Computed values

* barium-doped ZrO₂ in the polar Pca2_1 phase, Ba on 6.25% of cation sites with compensating V_O on 3.12% of O sites, (001) film, biaxial strain ε = 0%, one Zr₃₀Ba₂O₆₂ quasirandom cell, lowest-lying unconstrained +P to −P path found, 32 f.u.: r2SCAN+rVV10 (remark: not checked against measurements) switching barrier 23.0 meV per formula unit
* ScAl intermetallic (#221), Na-for-Al substitution: PBEsol on r2SCAN geometries (remark: not checked against measurements) solution energy (against bulk Na and bulk Al) 1.90 eV
* sapphire (alumina), Mg-for-Al substitution next to a Zr-for-Al substitution, charge 0, atom: O with 2 Al at 1.81 to 1.91 Å, 1 Zr at 1.95 Å and 1 Mg at 2.13 Å, 2.0 Å from the defect: DFT-r2SCAN Bader charge of O (ground state) -1.51 e, change in the Bader charge of O (from the perfect crystal) 0.16 e
* oxygen-deficient monoclinic HfO₂ (P21/c) with La at a cation fraction of 6.25%, compensating vacancies at 1.56% of the oxygen positions and plane-by-plane dopant filling of contiguous cation planes normal to the polar cell's b axis, relaxed lattice, Hf₃₀La₂O₆₃ simulation cell: r2SCAN+rVV10 monoclinic angle 98.6 degrees, volume per cation site 34.76 Å³
* a-HfO₂/a-InGaZn₄O₇ stack, O atom (bonded to 1 H at 1.00 Å, 2 Zn at 2.04 to 2.05 Å and 1 In at 2.14 Å; bonded to the added H; 2.2 Å into the amorphous InGaZn4O7 from the interface) at an O vacancy with added 2 H (charge +4; 2.0 Å into the amorphous InGaZn4O7 from the interface) in a stack: DFT-HSE06 (remark: one small model of the interface; includes a wider rearrangement of the stack; the passivant doesn't stay bonded at the defect) intrinsic-atomic-orbital (IAO) charge of O (ground state) -0.95 e
* amorphous ternary oxide containing indium and zinc in a mole ratio of 5 to 1, O atom (bonded to 3 In and 1 Zn; 3.85 Å from the defect) at an O vacancy (charge +2; the missing O was bonded to 2 In and 1 Zn; nearest metals Zn at 2.3 Å, In at 2.3 Å, In at 2.5 Å, Zn at 3.0 Å and Zn at 3.1 Å): DFT-r2SCAN (remark: such values missed their lab check; a learned potential made the glass) quadrupole coupling C_Q of ¹⁷O 2.11 MHz, field-gradient asymmetry η 0.14
* pristine β-Ga₂O₃(010), intact adsorbed Mo(CO)6, areal coverage of 0.73 per square nanometer: r2SCAN on r2SCAN+rVV10 geometries (remark: the surface is metastable, as it has a lower form) shift of the vacuum level by the adsorbate (relative to the adsorbate-free surface) -0.73 eV
* pristine Cu(100), F atom (bonded to 2 Cu of the surface; one of 2 alike) of reacted F2 (split into 2 × F (on Cu)), areal coverage of 0.99 per square nanometer: PBEsol ΔSCF on r2SCAN+rVV10 geometries (remark: its lab check passed, but had no case like this; other products may be lower) core-level F 1s binding energy (from the Fermi level, calibrated to one measured line) 682.90 eV
* NbAl3 (I4/mmm), Pd on Nb's site: RPBE on r2SCAN geometries (remark: not checked against measurements) solution energy (against bulk Pd and bulk Nb) 0.51 eV
* GeSe₂ in the amorphous state, one CO2 molecule, one amorphous cell, at the diffusion path's bottleneck, nearest atom 1.75 Å from its center in the gas-free matrix, minimum penetrant–matrix distance C–Se 2.99 Å: transition-state theory on r2SCAN+rVV10 (remark: not checked against measurements; a learned potential made the glass; counted from a lower form of the glass; uncertain by an order of magnitude or more; a real film may be far more permeable) log10 of the permeability in mol/(m s Pa) (that cell's, dilute gas, 200 °C) -25.3, log10 of the permeability in mol/(m s Pa) (that cell's, dilute gas, 400 °C) -22.3
* formation of [V(H₂PO₄)(OH)(H₂O)₄]⁺ and H₂O from [V(H₂O)₆]³⁺ and HPO₄²⁻ in aqueous solution, ligand, in any protonation state: phosphate: ωB97M-V/C-PCM//B3LYP-D4 with no outer waters (remark: the same calculation in ωB97M-V/SMD missed its lab check) log10 of the binding constant at 25 °C 44.3
* α-cristobalite SiO2(101) with 4.9 single silanols per nm², band of the Si-O stretch of OH bonded to Si (mixed with the motion of the slab's own bonds; bend of OH bonded to Si; 2 modes per cell) at the reacting site before the step O-SiMe3* + InMe3 → O-InMe2* + SiMe4 (earlier: SiMe3(NMe2) binds at O-H and loses NMe2 as HNMe2), 1.6 nm² cell: r2SCAN+rVV10 mean length of the stretching bonds 1.624 Å, Cartesian force constant between the bond's two atoms (along the bond) 27.3 eV/Å², share of the named motion in the band 58 %